Computed values

Formula  Symmetry  System  Theory  Remark  Surface formation energy [J/m2]
Cd5TeS4  I-4m2  (101) surface  r2SCAN+rVV10  may be polar  0.57